Task: estimate the r²SCAN result for Ba₂H₂Br₃Cl (space group Pm).
Answer: shear modulus (Hill average) 8.78 GPa, Young's modulus (Hill average) 23.87 GPa, energy of mixing from BaHBr2 and BaHCl2 in the P2/m structure 6.962 meV/atom, Poisson's ratio (Hill average) 0.360, longitudinal speed of sound in a polycrystal 3.135 km/s and transverse speed of sound in a polycrystal 1.467 km/s

Task: estimate the PET-OMAD-S (machine-learned potential) result for SnInAu (space group P4₂/mmc).
Answer: shear modulus (Hill average) 7.70 GPa, Young's modulus (Hill average) 22.24 GPa, elastic constant C11 78.36 GPa, elastic constant C12 64.42 GPa, elastic constant C13 57.02 GPa and elastic constant C33 82.19 GPa

Q: What does HSE06 give for AlAgTeSe (space group I2₁2₁2₁)?
A: The shear modulus (Hill average) is 17.94 GPa, the Young's modulus (Hill average) is 48.01 GPa, the energy of mixing from AgAlSe2 and AgAlTe2 in the P-4m2 structure is 8.507 meV/atom, the Poisson's ratio (Hill average) is 0.339, the longitudinal speed of sound in a polycrystal is 3.781 km/s and the transverse speed of sound in a polycrystal is 1.868 km/s.

Q: What does MACE-MPA-0 (machine-learned potential) give for AlTi₆As₂ (space group P6̄2m)?
A: The shear modulus (Hill average) is 66.96 GPa, the Young's modulus (Hill average) is 177.0 GPa, the elastic constant C11 is 260.8 GPa, the elastic constant C12 is 141.0 GPa, the elastic constant C13 is 127.7 GPa and the elastic constant C33 is 194.1 GPa.

Task: estimate the PET-OMAD-S (machine-learned potential) result for SrScAgTe3 (space group Cmcm).
Answer: shear modulus (Hill average) 17.31 GPa, Young's modulus (Hill average) 45.47 GPa, highest zone-centre vibration of the computed cell 208.2 cm⁻¹, Poisson's ratio (Hill average) 0.313, longitudinal speed of sound in a polycrystal 3.211 km/s and transverse speed of sound in a polycrystal 1.675 km/s

Q: What does MACE-MPA-0 (machine-learned potential) give for Mn₂V₆Ti (space group C2/m)?
A: The shear modulus (Hill average) is 61.26 GPa, the Young's modulus (Hill average) is 165.3 GPa, the Poisson's ratio (Hill average) is 0.349, the longitudinal speed of sound in a polycrystal is 6.347 km/s, the transverse speed of sound in a polycrystal is 3.053 km/s and the elastic Debye temperature is 434.5 K.

Task: estimate the HSE06 result for AgCuCs₄As₂ (space group C2/m).
Answer: shear modulus (Hill average) 5.23 GPa, Young's modulus (Hill average) 14.24 GPa, energy of mixing from Cs2AgAs and Cs2CuAs in the Cmcm structure 1.821 meV/atom, Poisson's ratio (Hill average) 0.361, longitudinal speed of sound in a polycrystal 2.232 km/s and transverse speed of sound in a polycrystal 1.041 km/s

Q: What does SevenNet-l3i5+D3(BJ) (machine-learned potential) give for Mg2ZnO3 (space group P2/m)?
A: The shear modulus (Hill average) is 91.87 GPa, the Young's modulus (Hill average) is 231.6 GPa, the Poisson's ratio (Hill average) is 0.260, the longitudinal speed of sound in a polycrystal is 7.767 km/s, the transverse speed of sound in a polycrystal is 4.422 km/s and the elastic Debye temperature is 689.9 K.

Task: estimate the SevenNet-0 (machine-learned potential) result for AlInPt₂Mg₄ (space group P6̄m2).
Answer: shear modulus (Hill average) 26.52 GPa, Young's modulus (Hill average) 72.79 GPa, elastic constant C11 137.6 GPa, elastic constant C12 101.2 GPa, elastic constant C13 57.51 GPa and elastic constant C33 151.4 GPa

Q: What does PBEsol give for InScN₂ (space group Pmma)?
A: The shear modulus (Hill average) is 116.9 GPa, the Young's modulus (Hill average) is 292.1 GPa, the Poisson's ratio (Hill average) is 0.249, the longitudinal speed of sound in a polycrystal is 7.299 km/s and the transverse speed of sound in a polycrystal is 4.217 km/s.

Task: estimate the MACE-MPA-0 (machine-learned potential) result for NbTaIn₂O₈ (space group P2).
Answer: shear modulus (Hill average) 63.08 GPa, Young's modulus (Hill average) 167.3 GPa, highest zone-centre vibration of the computed cell 769.1 cm⁻¹, energy of mixing from InNbO4 and InTaO4 in the P2/c structure -0.234 meV/atom, Poisson's ratio (Hill average) 0.326 and longitudinal speed of sound in a polycrystal 5.934 km/s

Task: estimate the MACE-MPA-0 (machine-learned potential) result for Ga₃AlP₂As₂ (space group I4/mmm).
Answer: shear modulus (Hill average) 41.57 GPa, Young's modulus (Hill average) 107.4 GPa, Poisson's ratio (Hill average) 0.292, longitudinal speed of sound in a polycrystal 5.191 km/s, transverse speed of sound in a polycrystal 2.815 km/s and elastic Debye temperature 358.7 K